Calculated properties

Crystal & Symmetry & System & Method & Remark & Result \\
\hline
monoclinic HfO2(001) after fluorination, with 7.6 bridging F per nm² & - & recoil ejection of Hf from the surface, kick along the outward normal to the Hf atom, which has 4 Hf-O and 2 Hf-F bonds to the surface and lies 1.13 Å below the highest atom, 1.06 nm² cell at 0 K, one trajectory after a recoil of 17.35 eV, the departing fragment being the kicked atoms with any ligands that hung on them, less any that have broken away & r2SCAN molecular dynamics & may be off, as the trajectory didn't conserve energy well & force pulling the departing fragment back (at 13.72 fs) 6.40 eV/Å; force pulling the departing fragment back (at 25.44 fs) 5.28 eV/Å; force pulling the departing fragment back (at 41.09 fs) 4.48 eV/Å; force pulling the departing fragment back (at 58.63 fs) 4.98 eV/Å; force pulling the departing fragment back (at 76.63 fs) 6.52 eV/Å; force pulling the departing fragment back (at 103.55 fs) 5.04 eV/Å \\
one Si atom on suspended monolayer graphene with a mono-F-terminated V6 vacancy (6 terminated rim atoms) & - & - & r2SCAN+rVV10 & a trap on the path costs more to leave; leaving the opening costs more & zero-point correction to the barrier to pass through the sheet from where it lands 0.00 eV \\
amorphous In-Ga-Zn oxide (In:Ga:Zn = 1:3:6) & - & O atom (bonded to 1 Ga and 2 Zn; 3.72 Å from the defect) at interstitial H (charge +1; as a hydroxyl; nearest metals Ga at 2.4 Å, Ga at 2.5 Å, Zn at 2.6 Å, Zn at 2.7 Å and Ga at 2.9 Å) & HSE06 on r2SCAN geometries & such values missed their lab check; a learned potential made the glass; the sign means little, as η is near 1 & quadrupole coupling C_Q of ¹⁷O -5.17 MHz \\
reaction Ru(chd)* → Ru(cyclo[CH2CHCHCHCHCH])* + H* on Al/Ru-terminated RuAl(110) & - & chd: 1,3-cyclohexadiene & harmonic transition-state theory on r2SCAN+rVV10//rev-vdW-DF2 & the same calculation in rev-vdW-DF2 missed its lab check on barriers; the barrier may be too low, as DFT didn't follow the whole path; the slab's lower magnetic state isn't used & log10 of the forward rate constant in s⁻¹ (200 °C) 9.8; log10 of the forward rate constant in s⁻¹ (300 °C) 10.3; log10 of the forward rate constant in s⁻¹ (400 °C) 10.8 \\
α-cristobalite SiO2(101) with 4.9 single silanols per nm² & - & Cl atom (bonded to Mo; accepting an H bond from O; one of 4 alike) of intact adsorbed MoCl5, coverage 0.61 per nm² & r2SCAN ΔSCF on r2SCAN+rVV10 geometries & not checked against measurements & core-level Cl 2p3/2 binding-energy shift (relative to Cl bonded to H in gaseous HCl) -2.88 eV; initial-state part of the Cl 2p3/2 shift (relative to Cl bonded to H in gaseous HCl) -0.11 eV; final-state (screening) part of the Cl 2p3/2 shift (relative to Cl bonded to H in gaseous HCl) -2.77 eV \\
single adatom of Cu at a step of type A (square microfacet) on Hf(0001) & - & - & transition-state theory on r2SCAN+rVV10 with PBEsol's prefactor & this method missed its lab check on barriers; the slab's magnetism may be an artefact; only a scale, as the barrier is under 3 kT & rate per path of hopping on the terrace (250 °C) 9.9e+10 s⁻¹; rate per path of hopping on the terrace (400 °C) 1.9e+11 s⁻¹ \\
MoO2Cl2 adsorbed on clean zinc-blende ZnS(110) & - & 0.82 intact molecules per nm² & rev-vdW-DF2//r2SCAN+rVV10 & the same calculation in r2SCAN+rVV10 missed its lab check & adsorption energy (negative if bound) -0.98 eV \\
Al3Ni2 & P-3m1, #164 & K atom occupying an Al lattice site (KAl), lowest-energy inequivalent site, rich limits bounded by the elemental phases or spontaneous vacancy formation, competing compounds not considered & PBEsol on r2SCAN geometries & not checked against measurements & solution energy (Ni-rich, K from bulk K) 4.09 eV; solution energy (Al-rich, K from bulk K) 5.13 eV \\
As-for-Si substitution at a Si dangling bond with three N back-bonds near the interface of Si3N4 on polar GaN surfaces & - & GaN(000-1)/a-Si3N4, N face, interface 2, distance 1.0 Å into a-Si3N4 & r²SCAN & one site in one model; not checked against measurements & passivation reaction energy (negative if exothermic) exchanging atoms with grey As and Si (Fermi level at mid-gap of GaN) 2.39 eV \\
clean (10-10) facet of AlN & - & ordered monolayer of the carboxylic acid C7H5F9O2 (R-COOH → RCOO* + H*, R = 1H,1H,2H,2H-perfluorohexyl, H* on a surface anion), 3.24 × 10¹⁴ molecules/cm², 1 per cell & rev-vdW-DF2 & - & number of gauche bonds in the tails 0 per cell; mean number of bonds to the surface 2 per molecule; mean bond length from the molecule's O to the surface's Al 1.88 Å \\
defect complex V_O + 2 H near the heterointerface of an amorphous Al2O3 film on amorphous SiO2 & - & depth in a-Al2O3 = 5.2 Å, relative to interface 1 & HSE06 & one site in one model; the passivant doesn't stay bonded at the defect & net spin moment (charge state +1) 1 μB; largest Hirshfeld spin of one atom, on H (charge state +1) 0.21 μB \\
Sr+Nb co-substituted ZrO2 with the tetragonal P42/nmc structure (cation-site fractions: 3.12% Sr, 6.25% Nb) & - & fully relaxed, single Zr29Nb2SrO64 SQS & r²SCAN & not checked against measurements & shortest edge of the pseudocubic cell 5.097 Å; middle edge of the pseudocubic cell 5.112 Å; longest edge of the pseudocubic cell 5.241 Å \\
gas-phase reaction MoCp2 + SiH3NHSiH3 → MoH(N(SiH3)2)Cp2 & - & second reactant: a molecular model of an imide bridge; surface modeled: silicon nitride & r2SCAN-D4//ωB97X-D3(BJ) & not checked against measurements & reaction enthalpy at 298 K -115.2 kJ/mol \\
bare (001) surface of C54-TiSi2 & - & F atom (in F4Ta; bonded to Ta; one of 2 alike) of reacted TaF5 (split into F4Ta (on Si and Ti) and F (on Ti)), θ = 0.64 nm⁻² & RPBE ΔSCF on r2SCAN+rVV10 geometries & its lab check passed, but had no case like this; the thin slab distorts; the surface is metastable, as it has a lower form; other products may be lower & core-level F 1s binding energy (from the Fermi level, calibrated to one measured line) 684.56 eV \\
gas-phase dissociation Ti(MeCp)H3⁻ → Ti(MeCp)H2 + H⁻ & - & - & ωB97M-V//ωB97X-D3(BJ) & not checked against measurements & dissociation energy at 0 K 2.76 eV \\
GaAs (F-43m) with Hg on 3.12% of the Ga sites (6.9×10²⁰ cm⁻³) & - & periodic array of neutral dopants, at the undoped r2SCAN lattice, no spin-orbit coupling & HSE06 on r2SCAN geometries & not checked against measurements & band velocity relative to the undoped band's (corrected for the array's band folding, at the Fermi surface) 0.99; spectral weight kept by the unfolded band (at the Fermi surface) 80 %; share of the band on Hg (at the Fermi surface) 5.4 %; share of the band on the replaced atom before doping (at the Fermi surface) 0.9 % \\